crystal	system	functional	remark	result
gaseous TiCl4(NH3)	-	PBE0-D3(BJ)	-	molecular dipole 5.01 D; HOMO energy level -8.76 eV; theoretical HOMO–LUMO gap 5.42 eV; vibrational zero-point energy 118.0 kJ mol⁻¹; S°(298 K) 405 J/(mol K); harmonic frequency of the strongest IR band 459 cm^-1
gaseous RuH(dmbd)Cl(CO)2	dmbd: 2,3-dimethylbutadiene	ωB97X-D3(BJ)	a species has a lower, rearranged form	μ_tot 6.65 D
gaseous RhCl(OH)	name: chloro(hydroxo)rhodium	ωB97M-V without VV10//ωB97X-D3(BJ)	-	μ_tot 2.28 D
gaseous Zr(NMe2)3(hmds)	hmds: bis(trimethylsilyl)amido	PBE0-D3(BJ)	-	molecular dipole 1.34 D; HOMO energy level -5.79 eV; theoretical HOMO–LUMO gap 5.44 eV; vibrational zero-point energy 1240.8 kJ mol⁻¹; S°(298 K) 831 J/(mol K); harmonic frequency of the strongest IR band 881 cm^-1
gaseous SO2Cl	name: chlorodioxosulfur	ωB97M-V without VV10//ωB97X-D3(BJ)	-	μ_tot 1.45 D
gaseous TaF(NH2)	name: amidofluorotantalum	ωB97M-V without VV10//ωB97X-D3(BJ)	a ground state's spin is unsure	μ_tot 2.82 D
gaseous Ag(C10H10F7O2)(PEt3) (C10H10F7O2 has SMILES CC(C)(C)C(=O)C=C([O-])C(F)(F)C(F)(F)C(F)(F)F)	from the crystal with space group Pbcn, 8 formula units per primitive cell	rev-vdW-DF2	-	total dipole moment μ_tot 7.59 D; lowest harmonic vibrational frequency 7 cm^-1; Ag-O bond length (avg.) 2.243 Å; Ag-P bond length (avg.) 2.301 Å
vanadium–bismuth neutral-atom pair in isolation	lowest state found, a positive value means Bi is the positive end of the dipole	scalar-relativistic r²SCAN	-	μ(R = 0.3 Å) -2.95 D; μ(R = 0.35 Å) 2.40 D; μ(R = 0.4 Å) 2.54 D; μ(R = 0.45 Å) 0.63 D; μ(R = 0.5 Å) -2.51 D; μ(R = 0.6 Å) -3.47 D
gaseous Zn2Cl4, the dimer of ZnCl2	from the crystal with space group P21/c, 12 formula units per primitive cell	rev-vdW-DF2	-	total dipole moment μ_tot 0.00 D; lowest harmonic vibrational frequency 25 cm^-1
gaseous Ta(NtBu)(OH)	name: (tert-butylimido)(hydroxo)tantalum	ωB97M-V without VV10//ωB97X-D3(BJ)	spin-contaminated	μ_tot 1.32 D
silicon–cesium neutral-atom pair in isolation	lowest state found, a positive value means Cs is the positive end of the dipole	scalar-relativistic r²SCAN	-	μ(R = 0.6 Å) 1.88 D; μ(R = 0.7 Å) 4.09 D; μ(R = 0.8 Å) 5.06 D; μ(R = 0.9 Å) 4.83 D; μ(R = 1 Å) 4.62 D; μ(R = 1.1 Å) 4.07 D
lithium–copper neutral-atom pair in isolation	lowest state found, a positive value means Cu is the positive end of the dipole	scalar-relativistic r²SCAN	-	μ(R = 0.7 Å) -5.40 D; μ(R = 0.8 Å) -5.09 D; μ(R = 0.9 Å) -4.48 D; μ(R = 1 Å) -4.01 D; μ(R = 1.1 Å) -3.73 D; μ(R = 1.2 Å) -3.60 D